Calculated properties

A neutral Sn atom on In's site in clean InAs (110) (cell cross-section 1.57 nm² parallel to the surface) was studied in r2SCAN+rVV10 (remark: this method missed its lab check; may include the trapping of the dopant's carrier), where its segregation energy from the sixth atomic layer to the top atomic layer (negative if favourable) equals -0.64 eV, its segregation energy from the sixth atomic layer to the second atomic layer (negative if favourable) equals -0.13 eV, its segregation energy from the sixth atomic layer to the third atomic layer (negative if favourable) equals -0.08 eV and its segregation energy from the sixth atomic layer to the fourth atomic layer (negative if favourable) equals -0.01 eV.